* oxygen vacancy in amorphous indium–gallium–tin oxide (In:Ga:Sn atomic ratio 1:1:1), 11 sampled sites that can trap electrons, Fermi level at the conduction band minimum: HSE06 (relaxed in HSE06) (remark: a learned potential made the glass; not checked against measurements) share of sites whose stable charge is +2 73 %, share of sites whose stable charge is 0 27 %